When a (11-20) surface slab of BiTlTe2 (thickness ≈ 11 Å, Sc substituted for the outermost Bi) is calculated with r2SCAN+rVV10, the electron affinity is 4.07 eV. When a K dopant on a Rb site in FeNaRb2F6 (space group Fm-3m, no. 225) (substituted fraction x = 1/8) is calculated with r2SCAN, the total magnetization of the cell is 20 Bohr magnetons and the maximum atom-resolved spin moment is 4.260 Bohr magnetons. We ran RPBE on the B31 NiSi(001) surface (8.3 Å thin film) and found that its density of states within about 0.2 eV of the Fermi energy is 0.440 states/eV per atom. When a S dopant on a B site in Ir3Zr2Li3B (space group R3m, no. 160) (substituted fraction x = 1/4) is calculated with PBE, the density of states within about 0.4 eV of the Fermi energy is 0.491 states/eV per atom.